At the ωB97X-D3(BJ) level, the reaction Ta(CH3O)5(g) + Si2H6(g) → Ta(CH3O)4(SiH3)(g) + SiH3OCH3(g) shows a distance between the Ta and O atoms of the reacting bond in the first reactant of 1.92 Å, a Ta–O Mayer bond order in the first reactant (reacting bond) of 1.05, a Hirshfeld atomic charge on tantalum in reactant 1 of 0.87 e, a length of the reacting Si–Si bond in the second reactant of 2.33 Å, a Mayer bond order of the reacting Si–Si bond in the second reactant of 0.95 and a Hirshfeld atomic charge of Si at the reaction center in reactant 2 of 0.2 e. According to ωB97X-D3(BJ), the post-reactive complex in the gas-phase reaction of Ta(CH3O)5 with HCOOH to give Ta(CH3O)4(HCOO) and CH3OH (singlet state) has a Ta-O bond length (bond that breaks during the reaction) of 2.25 Å, a Ta–O Mayer BO (bond cleaved in the reaction) of 0.40, a H-O bond length (bond that breaks during the reaction) of 1.56 Å, a H–O Mayer BO (bond cleaved in the reaction) of 0.21, a r(Ta–O) for the bond made in the reaction of 2.13 Å and a Mayer bond index of the Ta-O bond that the reaction creates of 0.59.